DFT results

Q: What does r2SCAN meta-GGA give for a Ga atom (bonded to 4 O; to 5 O without the defect; 2.18 Å from the defect) at an O vacancy holding two H (charge +2; as one H on metal and a hydroxyl; the missing O was bonded to 1 In, 1 Ga and 2 Zn; nearest metals Zn at 1.8 Å, Zn at 2.0 Å, Ga at 2.2 Å, In at 2.9 Å and Zn at 3.3 Å) in amorphous In-Ga-Zn oxide (In:Ga:Zn = 2:1:2) (remark: not checked against measurements; a learned potential made the glass; without the cell's charged background, about 0.2 eV higher per unit of positive charge; with the core hole its sign may differ)?
A: The initial-state Ga 1s binding-energy shift (relative to its element's mean in the defect-free film) is 0.49 eV and the initial-state Ga 1s binding-energy shift (relative to the same atom without the defect) is 0.75 eV.

Q: What does scalar-relativistic CCSD(T) give for a pair of neutral Y and Os atoms in vacuum (lowest electronic state found, relative to the separated-atom limit) (remark: not checked against measurements; lacks spin-orbit coupling, which matters here)?
A: The interaction energy (1.8 Å apart) is -0.545 eV.